{"compound": "Zr₂TiPtSi₄", "space_group": "Pm", "system": "-3% biaxial strain in the (001) plane, other dimensions held", "method": "r²SCAN", "remark": "doubtful: the average over energy may be far from the value at the Fermi level itself, and can even change the other way", "density of states within about 0.2 eV of the Fermi energy [states/eV per atom]": 0.394}
{"compound": "Cs₂PdAgF₆", "space_group": "Fm3̄m", "method": "r²SCAN+SOC", "density of states within about 0.2 eV of the Fermi energy [states/eV per atom]": 0.418}
{"compound": "Hf4Ga3Al", "space_group": "Pmmm", "method": "rev-vdW-DF2", "density of states within about 0.2 eV of the Fermi energy [states/eV per atom]": 0.701}
{"compound": "AlMo", "space_group": "Cmmm", "system": "on the lattice of WMo", "method": "r²SCAN", "density of states within about 0.2 eV of the Fermi energy [states/eV per atom]": 0.411}
{"compound": "Ta₂NbMoC₄", "space_group": "C2/m", "system": "-0.75% biaxial strain in the (100) plane", "method": "PBEsol", "density of states within about 0.2 eV of the Fermi energy [states/eV per atom]": 0.323, "strain energy [meV atom⁻¹]": 2.607, "half-trace of the in-plane stress tensor (compression negative) [GPa]": -4.631}
{"compound": "Pt2Te3", "space_group": "R-3m", "method": "PBE", "density of states within about 0.2 eV of the Fermi energy [states/eV per atom]": 0.278}
{"compound": "CrMnSeTe", "space_group": "P3m1", "method": "LDA", "remark": "doubtful: the run may have ended in a false, metastable or unconverged electronic or spin state", "density of states within about 0.2 eV of the Fermi energy [states/eV per atom]": 1.127, "average band velocity magnitude at E_F [10⁵ m/s]": 1.955}
{"compound": "NbAlN₂", "space_group": "P3m1", "method": "PBEsol", "density of states within about 0.2 eV of the Fermi energy [states/eV per atom]": 0.434, "average band velocity magnitude at E_F [10⁵ m/s]": 3.090}
{"compound": "PtMn", "space_group": "P4/mmm", "system": "-0.5% biaxial strain in the (110) plane", "method": "r²SCAN", "remark": "not the ground state", "density of states within about 0.2 eV of the Fermi energy [states/eV per atom]": 0.252, "average band velocity magnitude at E_F [10⁵ m/s]": 9.449, "spin polarization near the Fermi level [%]": -7.36, "largest single-site spin moment (m_max) [Bohr magnetons]": 4.012, "expt.": "unstrained PtMn (P4/mmm): ordered moment 4.3 μB (for Mn, atomically ordered)"}
{"compound": "ordered Hf₀.₅Zr₀.₅BiBr", "system": "2D slab", "method": "WC", "density of states within about 0.2 eV of the Fermi energy [states/eV per atom]": 0.511}
{"compound": "Zr₂GaBi", "space_group": "Amm2", "system": "+4.5% shear strain between [001] and [010]", "method": "PBE", "density of states within about 0.2 eV of the Fermi energy [states/eV per atom]": 0.360, "average band velocity magnitude at E_F [10⁵ m/s]": 3.564}
{"compound": "D022-TiGa3", "space_group": "I4/mmm", "system": "+1.6% biaxial strain in the (100) plane", "method": "PBE", "density of states within about 0.2 eV of the Fermi energy [states/eV per atom]": 0.347, "average band velocity magnitude at E_F [10⁵ m/s]": 5.682, "strain energy [meV atom⁻¹]": 4.671, "half-trace of the in-plane stress tensor (compression negative) [GPa]": 2.682}